{"compound": "monoclinic Li8AuCd3", "space_group": "#8", "method": "r2SCAN", "states at Fermi level with spin-orbit coupling [per eV per atom]": 0.35}
{"compound": "La2Co3Sn5", "space_group": "Ibam", "method": "r2SCAN", "states at Fermi level with spin-orbit coupling [per eV per atom]": 0.54}
{"compound": "tetragonal Fe3Pt2", "space_group": "#139", "method": "r2SCAN", "states at Fermi level with spin-orbit coupling [per eV per atom]": 0.53, "cohesive energy with spin-orbit coupling [eV/atom]": 5.07}
{"compound": "tetragonal LaNiRhSn2", "space_group": "#129", "method": "r2SCAN", "states at Fermi level with spin-orbit coupling [per eV per atom]": 0.47}
{"compound": "tetragonal Y5AuAl4", "space_group": "#123", "method": "r2SCAN", "states at Fermi level with spin-orbit coupling [per eV per atom]": 0.47}
{"compound": "Ca2Pd4SbAs3", "space_group": "P-4m2", "method": "r2SCAN", "states at Fermi level with spin-orbit coupling [per eV per atom]": 0.41}
{"compound": "orthorhombic Ca6PdPt5", "space_group": "#65", "method": "r2SCAN", "states at Fermi level with spin-orbit coupling [per eV per atom]": 0.24}
{"compound": "hexagonal Hf3Rh2PdAl3", "space_group": "#189", "method": "r2SCAN", "states at Fermi level with spin-orbit coupling [per eV per atom]": 0.45}
{"compound": "orthorhombic BaOs2Si2", "space_group": "#70", "method": "r2SCAN", "states at Fermi level with spin-orbit coupling [per eV per atom]": 0.27}
{"compound": "triclinic Cr3VTe8", "space_group": "#2", "method": "r2SCAN+rVV10", "states at Fermi level with spin-orbit coupling [per eV per atom]": 0.42}
{"compound": "tetragonal HfTaFe", "space_group": "#107", "method": "r2SCAN", "states at Fermi level with spin-orbit coupling [per eV per atom]": 0.70, "cohesive energy with spin-orbit coupling [eV/atom]": 6.09}
{"compound": "Zr2Pt2Cu2InAl", "space_group": "P-4m2", "method": "r2SCAN", "states at Fermi level with spin-orbit coupling [per eV per atom]": 0.36}
{"compound": "tetragonal Ti3Ru2Pt", "space_group": "#123", "method": "r2SCAN", "states at Fermi level with spin-orbit coupling [per eV per atom]": 0.79, "cohesive energy with spin-orbit coupling [eV/atom]": 6.04}
{"compound": "rhombohedral Ba2NiPt6Si", "space_group": "#166", "method": "r2SCAN", "states at Fermi level with spin-orbit coupling [per eV per atom]": 0.38}
{"compound": "orthorhombic La2CuSn3", "space_group": "#69", "method": "r2SCAN", "states at Fermi level with spin-orbit coupling [per eV per atom]": 0.36}
{"compound": "tetragonal MgAu12In3", "space_group": "#123", "method": "r2SCAN", "states at Fermi level with spin-orbit coupling [per eV per atom]": 0.31}